Computed values

| Formula | Symmetry | System | Method | Remark | Result |
|---|---|---|---|---|---|
| Zr3IrNi2Zn3 | P-62m, No. 189 | Co replacing Ni, 1 in 6 | r2SCAN | - | lattice constant a 7.070 Å; lattice constant c 3.297 Å; mean distance from the doped site to its 9 nearest neighbours 2.651 Å; change in volume per atom -0.164 % |
| ZrSn2S2Se4 | Cm, No. 8 | - | PET-MAD-S 1.6+D3(BJ) (machine-learned potential) | - | shear modulus (Hill average) 19.56 GPa; Young's modulus (Hill average) 49.48 GPa; Poisson's ratio (Hill average) 0.265 |
| GeSi3C3Sn | Pm | neutral Sn-on-Ge antisite, 32-atom cell, from the pure elements | HSE06 | doubtful: it includes the strain energy of another functional's geometry | defect formation energy 1.97 eV |
| HfNbPd | - | (100) film, about 8 Å thick (on the ordered crystal's own axes), with Pt for the outermost Pd | HSE06 | - | work function 3.66 eV |